DFT results

crystalline TaW on an a-Al2O3 substrate by r2SCAN with HSE06 band edges (remark: a learned potential made the glass; doubtful) -> barrier height ΦBp 4.193 eV
Pd3Y on an a-HfO2 substrate by r2SCAN with HSE06 band edges (remark: a learned potential made the glass; doubtful) -> barrier height ΦBp 3.994 eV